Simulation summary

Calculations on ZrHf2CN2 (Imm2, #44) (under biaxial strain of -1% in the (001) plane) with LDA yield a mean density of states in a window of roughly ±0.2 eV centred on EF of 0.256 states/eV per atom, an elastic strain energy of 4.439 meV per atom and an avg. in-plane stress (+ = tension) of -6.110 GPa.
With PBE0, we obtain for B3 aluminum phosphide ([110], [001] shear strain component = +2.25%) a computed energy gap of 2.81 eV. Measurements on unstrained AlP (zincblende, F-43m) find a band gap of 2.45 eV (298 K, indirect).